## bare W(110), reaction MoCl5 → MoCl4* + Cl* at a full inhibitor layer of thiophene (bound by thiophene → C4H4S*; 2.7 per nm²), less one molecule per cell,, 1.48 nm² cell
r2SCAN+rVV10 results
dTS(Mo–Cl), reacting atoms: 3.10 angstrom
dTS(Mo–W), reacting atoms: 3.26 angstrom
dTS(Cl–W), reacting atoms: 3.01 angstrom